Computed values

RuMo2W [Fm-3m] by r²SCAN => density of states within about 0.2 eV of the Fermi energy 1.133 states/eV per atom, Fermi-surface average of vF 4.021 10⁵ m/s
hcp Cd [P63/mmc] by r²SCAN (remark: doubtful: it relaxed to a cell whose proportions differ from the given one's by over 8%) => density of states within about 0.2 eV of the Fermi energy 0.262 states/eV per atom, Fermi-surface average of vF 12.73 10⁵ m/s, modulus of rigidity (Hill average) 18.31 GPa, VRH-averaged elastic modulus E 48.78 GPa, C11 107.8 GPa, C12 48.59 GPa [experiment: shear modulus = 24 GPa (polycrystal, cast block, average over directions, torsion), Young's modulus = 50 GPa (hcp), C11 = 114.1 GPa (hcp (Mg type), single crystal), C12 = 39.72 GPa (single crystal, 300 K)]
hexagonal close-packed Lu, at 0.5 GPa by LDA => density of states within about 0.2 eV of the Fermi energy 1.577 states/eV per atom, Fermi-surface average of vF 3.399 10⁵ m/s
AuCu3-type ScIn3 [Pm-3m] by GGA-PBEsol => density of states within about 0.2 eV of the Fermi energy 0.491 states/eV per atom, Fermi-surface average of vF 5.945 10⁵ m/s, isotropically averaged Drude plasma energy 6.194 eV, mean ρ0 × λ over crystal directions 10.48 10⁻¹⁶ Ω m²
Cu2Ge [P4/nmm], on the lattice of Cu2Sb by GGA-PBEsol => density of states within about 0.2 eV of the Fermi energy 0.399 states/eV per atom
CdTi [P4/nmm] by vdW-DF-C09 => density of states within about 0.2 eV of the Fermi energy 0.610 states/eV per atom, Fermi-surface average of vF 3.595 10⁵ m/s
alpha-Mg, +1.5% biaxial strain in the (0001) plane by r²SCAN => density of states within about 0.2 eV of the Fermi energy 0.393 states/eV per atom, Fermi-surface average of vF 9.297 10⁵ m/s, isotropically averaged Drude plasma energy 7.361 eV, unscreened plasma energy in the basal plane 7.285 eV, Drude plasma energy ħω_p along the c axis 7.511 eV, mean ρ0 × λ over crystal directions 10.62 10⁻¹⁶ Ω m²
B1 LaS, at 2 GPa by PBE+D3 => density of states within about 0.2 eV of the Fermi energy 0.542 states/eV per atom, Fermi-surface average of vF 7.269 10⁵ m/s, isotropically averaged Drude plasma energy 5.920 eV, mean ρ0 × λ over crystal directions 10.89 10⁻¹⁶ Ω m²
rock salt TiN [Fm-3m], -2.4% uniaxial strain along [110] by GGA-PBE => density of states within about 0.2 eV of the Fermi energy 0.424 states/eV per atom, Fermi-surface average of vF 6.931 10⁵ m/s, isotropically averaged Drude plasma energy 7.691 eV, mean ρ0 × λ over crystal directions 6.033 10⁻¹⁶ Ω m², E(ε) − E(0) 7.863 meV per atom, uniaxial stress (+ tensile, − compressive) -11.11 GPa [experiment: unstrained TiN (Fm-3m): plasma energy = 7 eV]
D022 VAl3 [I4/mmm], +3% biaxial strain in the (001) plane by PW91 (remark: doubtful) => density of states within about 0.2 eV of the Fermi energy 0.231 states/eV per atom
hcp Ag [P63/mmc], -0.5% biaxial strain in the (0001) plane by r²SCAN => density of states within about 0.2 eV of the Fermi energy 0.275 states/eV per atom, Fermi-surface average of vF 13.85 10⁵ m/s, isotropically averaged Drude plasma energy 9.255 eV, unscreened plasma energy in the basal plane 9.267 eV, Drude plasma energy ħω_p along the c axis 9.233 eV, mean ρ0 × λ over crystal directions 8.442 10⁻¹⁶ Ω m² [experiment: unstrained Ag (Fm-3m): plasma energy = 9.2 eV (Drude plasma energy), plasma energy = 8.88 eV (Drude fit to reflectance)]
Pd3Lu [Pm-3m] by r²SCAN => density of states within about 0.2 eV of the Fermi energy 0.537 states/eV per atom, Fermi-surface average of vF 4.432 10⁵ m/s
NiAs-type VP by GGA-PBEsol => density of states within about 0.2 eV of the Fermi energy 0.592 states/eV per atom, Fermi-surface average of vF 2.423 10⁵ m/s, isotropically averaged Drude plasma energy 3.227 eV, unscreened plasma energy in the basal plane 2.979 eV, Drude plasma energy ħω_p along the c axis 3.672 eV, mean ρ0 × λ over crystal directions 14.29 10⁻¹⁶ Ω m²
CrB-type NbB, -1% uniaxial strain along [010] by GGA-PBEsol => density of states within about 0.2 eV of the Fermi energy 0.229 states/eV per atom, Fermi-surface average of vF 5.925 10⁵ m/s, isotropically averaged Drude plasma energy 4.894 eV, mean ρ0 × λ over crystal directions 13.95 10⁻¹⁶ Ω m², E(ε) − E(0) 1.820 meV per atom, uniaxial stress (+ tensile, − compressive) -5.296 GPa
NbTi2ZrN4 [P4mm] by r²SCAN => density of states within about 0.2 eV of the Fermi energy 0.405 states/eV per atom, modulus of rigidity (Hill average) 167.0 GPa, VRH-averaged elastic modulus E 418.5 GPa, C11 497.1 GPa, C12 231.5 GPa, C13 132.0 GPa
fcc Ca, +1% biaxial strain in the (111) plane by AM05 => density of states within about 0.2 eV of the Fermi energy 1.299 states/eV per atom, Fermi-surface average of vF 3.742 10⁵ m/s, Drude plasma energy ħω_p along the c axis 4.028 eV, mean ρ0 × λ over crystal directions 12.74 10⁻¹⁶ Ω m², bulk resistivity × MFP, basal plane 13.12 10⁻¹⁶ Ω m², (ρλ)_c 12.04 10⁻¹⁶ Ω m²
Sn2Cu3Ag3 [P-6m2] by AM05 => density of states within about 0.2 eV of the Fermi energy 0.262 states/eV per atom
beta1-Cu3Al [Fm-3m] by GGA-PBE => density of states within about 0.2 eV of the Fermi energy 0.277 states/eV per atom, Fermi-surface average of vF 11.64 10⁵ m/s
GaAuPdSb [P3m1] by GGA-PBE => density of states within about 0.2 eV of the Fermi energy 0.354 states/eV per atom, Fermi-surface average of vF 8.067 10⁵ m/s
TiMoSiC [P63mc], on the lattice of TiMoAlC by LDA => density of states within about 0.2 eV of the Fermi energy 0.571 states/eV per atom
Cu3Au-type InSc3 by LAK => density of states within about 0.2 eV of the Fermi energy 1.691 states/eV per atom, Fermi-surface average of vF 2.113 10⁵ m/s
Ni3CuIn2 [P-6m2] by r²SCAN => density of states within about 0.2 eV of the Fermi energy 0.462 states/eV per atom, isotropically averaged Drude plasma energy 4.209 eV, unscreened plasma energy in the basal plane 3.690 eV, Drude plasma energy ħω_p along the c axis 5.090 eV, mean ρ0 × λ over crystal directions 14.21 10⁻¹⁶ Ω m², bulk resistivity × MFP, basal plane 17.12 10⁻¹⁶ Ω m²
Ti4CN2 [I4/mmm], on the lattice of Hf4CN2 by optB88-vdW => density of states within about 0.2 eV of the Fermi energy 0.772 states/eV per atom
NbZrHf2N4 [I-4m2] by GGA-PBEsol => density of states within about 0.2 eV of the Fermi energy 0.372 states/eV per atom, modulus of rigidity (Hill average) 163.1 GPa, VRH-averaged elastic modulus E 412.1 GPa, C11 645.5 GPa, C12 113.0 GPa, C13 112.4 GPa